cubic RhSi(110)/orthorhombic ZnCl<sub>2</sub>(010) junction by r²SCAN+rVV10 (remark: this method failed a lab check: work of separation) => work of separation 0.61 J/m²
rhombohedral TlBiS<sub>2</sub>(0001)/cubic PbTe(111) junction by r²SCAN+rVV10 => work of separation 0.52 J/m², shortest distance across 2.88 Å, interface dipole -0.13 eV
orthorhombic Ca<sub>3</sub>VN<sub>3</sub>(010)/corundum-type Cr<sub>2</sub>O<sub>3</sub>(0001) junction by r²SCAN+rVV10 => work of separation 2.27 J/m², shortest distance across 1.96 Å, interface dipole -1.43 eV
tetragonal Si<sub>3</sub>Ge(210) [diamond structure (310)]/tetragonal AgAlSe<sub>2</sub>(110) junction by r²SCAN+rVV10 => work of separation 1.30 J/m², shortest distance across 2.33 Å, interface dipole -0.08 eV
cubic ZrN(100)/cubic YPd<sub>3</sub>(100) junction by r²SCAN+rVV10 => work of separation 2.78 J/m², shortest distance across 2.26 Å, contact potential -2.63 eV
hexagonal Ho(0001)/hexagonal WS<sub>2</sub>(0001) junction by r²SCAN+rVV10 (remark: this method failed a lab check: work of separation) => work of separation 1.50 J/m²
B35 CoSn(10-10)/tetragonal AgGaSe<sub>2</sub>(110) junction by r²SCAN+rVV10 (remark: this method failed a lab check: work of separation) => work of separation 1.62 J/m²
orthorhombic As<sub>2</sub>SO<sub>6</sub>(001)/tetragonal Ba<sub>2</sub>ZrO<sub>4</sub>(001) junction by r²SCAN+rVV10 => work of separation 0.54 J/m², shortest distance across 1.73 Å, interface dipole 2.17 eV
Fm-3m YSb(100) on P42/mnm IrO2(110) by r²SCAN+rVV10 => work of separation 2.51 J/m², shortest distance across 2.16 Å, contact potential -1.95 eV
Ga<sub>2</sub>O<sub>3</sub>(01−12) (corundum type)/Ni(111) interface by r²SCAN+rVV10 (remark: this method failed a lab check: a work of adhesion's change between two substrates) => work of separation 1.96 J/m², work of adhesion (at most twice the metal's surface energy) 1.96 J/m², contact angle 102 degrees
α-Ta(110)/tetragonal ZnSnP<sub>2</sub>(110) junction by r²SCAN+rVV10 (remark: this method failed a lab check: work of separation) => work of separation 3.15 J/m²
orthorhombic Si<sub>2</sub>N<sub>2</sub>O(110)/orthorhombic Mg<sub>2</sub>SiO<sub>4</sub>(010) junction by r²SCAN+rVV10 => work of separation 2.85 J/m², shortest distance across 1.64 Å, interface dipole 1.47 eV
orthorhombic Pd<sub>2</sub>B(110)/hexagonal Tb(0001) junction by r²SCAN+rVV10 => work of separation 3.30 J/m², shortest distance across 2.71 Å, contact potential 1.08 eV
tetragonal SrO<sub>2</sub>(001)/trigonal Hf<sub>2</sub>N<sub>2</sub>S(01-11) junction by r²SCAN+rVV10 => work of separation 0.96 J/m², shortest distance across 2.42 Å, interface dipole -2.13 eV
α-Ta(100)/tetragonal MoSi<sub>2</sub>(001) junction by r²SCAN+rVV10 => work of separation 5.03 J/m², shortest distance across 2.70 Å, contact potential -0.33 eV
hexagonal Ti<sub>2</sub>AlC(0001)/monoclinic AlNbO<sub>4</sub>(001) junction by r²SCAN+rVV10 (remark: this method failed a lab check: work of separation) => work of separation 2.28 J/m²
Cc Cu2GeS3(010) on F-43m AlSb(110) by r²SCAN+rVV10 => work of separation 0.92 J/m², shortest distance across 2.25 Å, interface dipole 0.76 eV
orthorhombic Cu<sub>3</sub>Sn(100)/cubic Ba<sub>2</sub>MgWO<sub>6</sub>(111) junction by r²SCAN+rVV10 (remark: this method failed a lab check: work of separation) => work of separation 0.83 J/m²
GeO<sub>2</sub>(101) (rutile type)/Ni(001) interface by r²SCAN+rVV10 (remark: this method failed a lab check: a work of adhesion's change between two substrates) => work of separation 2.21 J/m², work of adhesion (at most twice the metal's surface energy) 2.21 J/m², contact angle 104 degrees
P4/mmm TiAl(101) on Ia-3 Gd2O3(110) by r²SCAN+rVV10 (remark: this method failed a lab check: work of separation) => work of separation 1.39 J/m²
hexagonal Ti<sub>2</sub>AlC(0001)/cubic SrN<sub>2</sub>O<sub>6</sub>(111) junction by r²SCAN+rVV10 (remark: this method failed a lab check: work of separation) => work of separation 8.07 J/m²
orthorhombic Ni<sub>2</sub>Si(100)/cubic Rb<sub>2</sub>SnCl<sub>6</sub>(100) junction by r²SCAN+rVV10 (remark: this method failed a lab check: work of separation) => work of separation 0.45 J/m²
P31c Si3N4(10-10) on P213 FeSi(110) by r²SCAN+rVV10 => work of separation 2.98 J/m², shortest distance across 1.73 Å, interface dipole -0.94 eV
tetragonal CdSiAs<sub>2</sub>(101)/hexagonal InGaO<sub>3</sub>(11-20) junction by r²SCAN+rVV10 => work of separation 0.68 J/m², shortest distance across 1.87 Å, interface dipole 0.67 eV
SiC(110) [F-43m]/chalcopyrite CuAlTe<sub>2</sub>(110) junction by r²SCAN+rVV10 => work of separation 1.41 J/m², shortest distance across 1.99 Å, interface dipole 0.38 eV
Cu3Au-type NbIr<sub>3</sub>(111)/rhombohedral Bi<sub>4</sub>Se<sub>3</sub>(0001) junction by r²SCAN+rVV10 => work of separation 1.89 J/m², shortest distance across 2.64 Å, contact potential 0.84 eV
FeB-structured TiB(101)/Sr(111) interface by r²SCAN+rVV10 => work of separation 1.90 J/m², work of adhesion (at most twice the metal's surface energy) 0.86 J/m², contact angle 0 degrees, spacing 2.11 Å
perovskite Ti<sub>3</sub>AlN(111)/trigonal Sb<sub>2</sub>Te(0001) junction by r²SCAN+rVV10 => work of separation 1.81 J/m², shortest distance across 2.62 Å, contact potential 0.25 eV
tetragonal Ca<sub>4</sub>Sb<sub>2</sub>O(001)/tetragonal MgF<sub>2</sub>(100) junction by r²SCAN+rVV10 => work of separation 0.82 J/m², shortest distance across 2.22 Å, interface dipole -0.55 eV
R-3m Bi2Se3(0001) on Cmc21 Ag2GeS3(100) by r²SCAN+rVV10 => work of separation 0.26 J/m², shortest distance across 3.28 Å, interface dipole -0.17 eV
TaN-terminated ε-Fe2N-structured Ta<sub>2</sub>N(11−21)/Li(110) interface by r²SCAN+rVV10 => work of separation 2.22 J/m², work of adhesion (at most twice the metal's surface energy) 1.10 J/m², contact angle 0 degrees, spacing 2.13 Å
P63/mmc PtSn(10-11) on Pmn21 Ag3PSe4(010) by r²SCAN+rVV10 (remark: this method failed a lab check: work of separation) => work of separation 1.22 J/m²